Calculated properties

Cd3Hg3Se5Te (P3m1, trigonal) was studied in PBEsol, where its bulk modulus B0 equals 49 GPa.
Within r2SCAN, Sc_Ni^× in C15 ScNi2 (calculated in a cell of 24 atoms) is found to have an average DOS within approximately ±0.4 eV of the Fermi level of 0.735 states/eV per atom.
MgZnSnO4 (Imma) was studied in AM05 (remark: doubtful), where its orientationally averaged effective hole mass (harmonic average) equals 2.181 m_e.
Within PBE, ordered Si0.5Ge0.5(11-20) surface (R-3m, rhombohedral) (3.9-Å-thick slab passivated with hydrogen) is found to have an E_vac − E_CBM of 2.86 eV.
Al2GaAs3(010) surface (Imm2, orthorhombic) (12.2 Å thin film) was studied in PBEsol, where its E_vac − E_CBM equals 4.20 eV.
Ba3Al2Si2(010) surface (Immm, orthorhombic) (5.0 Å thin film) was studied in r2SCAN (remark: doubtful: it includes the strain energy of another functional's geometry), where its surface formation energy equals 0.65 J/m^2.
PdAuSn8(010) surface (C222, orthorhombic) (5.8 Å thin film) was studied in PBE (remark: doubtful: it includes the strain energy of another functional's geometry), where its surface formation energy equals 0.40 J/m^2.
The (10-10) facet of rhodium monoboride (RhB) (P63/mmc, hexagonal) (11.6 Å thin film) was studied in r2SCAN, where its calculated electronic band gap equals 0.00 eV.
Within PBE+D3(BJ), WMoS2Te2 (P3m1, trigonal) is found to have a length of lattice vector a of 3.315 angstrom and a unit-cell edge length c of 12.93 angstrom.
A neutral B vacancy (site 1 of 2) in CrFeB4 (P-6m2) (24-atom cell, from the pure elements) was studied in MACE-MPA-0 (machine-learned potential), where its formation enthalpy equals 2.04 eV.
Within PBEsol, V_Zn^× (next to 3 S and 1 Se) in Cd3Zn3S5Se (P3m1, trigonal) (calculated in a cell of 36 atoms) is found to have a largest on-site spin moment of 0.004 Bohr magnetons.
V_Ir^× in IrCoCu2Al4 (Cmm2, orthorhombic) (32-atom cell, chemical potentials of the pure elements) was studied in r2SCAN, where its formation enthalpy equals 3.55 eV.
Within PBE+D3(BJ), a sheet of VSn2S6 (C2/m) (2 layers) (remark: doubtful: the cells may differ in a second way, such as a distortion that only some of them made, so their differences needn't come from the stated change) is found to have a calculated electronic band gap of 0.00 eV.
Within r²SCAN+D3(BJ), an ultrathin sheet of Bi5SbTe9 (Cm, monoclinic) (1 layer thick) is found to have a nearest-neighbor distance averaged over all atoms of 3.068 angstrom, a thickness between the outermost atoms of 7.548 angstrom, a length of lattice vector a of 4.359 angstrom and a unit-cell parameter b of 22.64 angstrom.
Hf2N2ClBr (R3m, rhombohedral) was studied in PBE (remark: doubtful: it includes the strain energy of another functional's geometry), where its ΔEf equals -1.89 eV/atom.
Within SevenNet-l3i5 (machine-learned potential), a neutral Co-on-Cu antisite (next to 8 Al and 3 Co) in CoAgCu2Al6 (P3m1) (30-atom cell, from the pure elements) is found to have a formation enthalpy of -1.10 eV.
Within r2SCAN, V_N^× (site 3 of 6) in AlGaB4N6 (Pm, monoclinic) (calculated in a cell of 24 atoms) (remark: doubtful: the result may have an error that comes from the set-up or the analysis) is found to have an average outward relaxation of the first-neighbor shell around the defect of 0.124 angstrom.
As_S in NbMoSSe3 (P3m1, trigonal) (1/4 substitution) was studied in PBE+D3(BJ), where its average DOS within approximately ±0.4 eV of the Fermi level equals 0.429 states/eV per atom.
Within PBEsol, Na3LiAgCl3Br2 (Imm2, orthorhombic) is found to have a bulk modulus B0 of 29 GPa.
Within PBE, V_N^× in gallium nitride (GaN) (calculated in a cell of 36 atoms) is found to have an average outward relaxation of the first-neighbor shell around the defect of -0.049 angstrom and a maximum displacement of a host atom from its unrelaxed position of 0.052 angstrom.
An ultrathin sheet of gamma-indium monoselenide (3 ML) was studied in PBE+D3(BJ), where its cleavage energy equals 0.32 J/m^2.
An ultrathin sheet of ZrTiN2Cl2 (Pmm2, orthorhombic) (3 ML) was studied in PBE+D3(BJ) (remark: doubtful), where its E_vac − E_CBM equals 5.22 eV.
Within PBE+D3, Mg3Zn4O7 (R3m, rhombohedral) is found to have a calculated largest gap near EF of 1.306 eV and a calculated HOMO-LUMO gap of 1.306 eV.
Cs2NaCoF6 (R-3m, rhombohedral) was studied in r2SCAN, where its net magnetization equals 0.40 μB/atom.